Simulation summary

TaSiP (P4/nmm), (100) surface, 6.8 Å film by r2SCAN -> mean distance to the nearest neighbour 2.483 Å, distance between the film's outermost nuclei 5.252 Å, shortest distance between two atoms 2.431 Å
CoNi4Cu5 (C2/m), (100) surface, 18.6 Å film by WC -> density of states within about 0.2 eV of the Fermi level 1.030 states/eV per atom, spin polarisation near the Fermi level -65.13 %, largest spin moment on one atom 1.724 μB
La2Ni2GeSi (P4mm), neutral Ni vacancy, 24-atom cell, from the pure elements by PBEsol -> defect formation energy 1.47 eV
Cd3Zn4Te7 (R3m), In substituting for Cd (site 2 of 3), 1 in 9 by r2SCAN -> lattice constant a 4.447 Å, lattice constant c 77.53 Å, mean distance from the doped site to its 4 nearest neighbours 2.904 Å, change in volume per atom 0.847 %
BaLaZnNbO6 (P1), neutral O vacancy (site 2 of 6), 40-atom cell, from the pure elements by r²SCAN+rVV10 -> defect formation energy 5.75 eV
Ta4SiC2 (Cmcm), neutral H in an interstitial position, 42-atom cell by r²SCAN+SOC -> density of states within about 0.4 eV of the Fermi level 0.352 states/eV per atom
HfMoO4(110) slab (I41/amd), 7.0 Å film by N12 -> electron affinity 3.14 eV
BaSr2S3 (C2/c) by MACE-MPA-0 (machine-learned potential) -> volume 29.9 Å³/atom